SrGe2Br5Cl (space group Cm) by SCAN+rVV10 (remark: doubtful: the cell and its end members may not have kept one structure) → alloy formation enthalpy from the C2/m parent compounds SrGe<sub>2</sub>Br<sub>6</sub> and SrGe<sub>2</sub>Cl<sub>6</sub> 6.400 meV atom⁻¹
monoclinic Br1 Cl5 Ge2 Sr1 (space group Cm) by SCAN+rVV10 (remark: doubtful: the cell and its end members may not have kept one structure) → alloy formation enthalpy from the C2/m parent compounds SrGe<sub>2</sub>Br<sub>6</sub> and SrGe<sub>2</sub>Cl<sub>6</sub> -16.80 meV atom⁻¹